Computed values

optB88-vdW//rev-vdW-DF2 gives the reaction Ru(cymene)(chd)(g) + 32 N2O(g) → Ru(s) + 16 CO2(g) + 11 H2(g) + 32 N2(g) (chd: 1,3-cyclohexadiene, cymene: p-cymene) (remark: this method missed its lab check, putting depositions too far uphill) an electronic reaction energy ΔE_r of -73.79 eV, a Gibbs reaction energy at 200 °C, all gases at 1 bar each of -94.65 eV, a Gibbs reaction energy at 300 °C, all gases at 1 bar each of -98.28 eV and a Gibbs reaction energy at 400 °C, all gases at 1 bar each of -102.00 eV.